Computed values

formula & space group & theory & remark & mixing enthalpy with respect to Fm$\bar{3}$m SnSe and Fm$\bar{3}$m CaSe [meV/atom] \\
\hline
CaSnSe$_2$ & P4/mmm & PBEsol & doubtful: the cell and its end members may not have kept one structure & 17.91 \\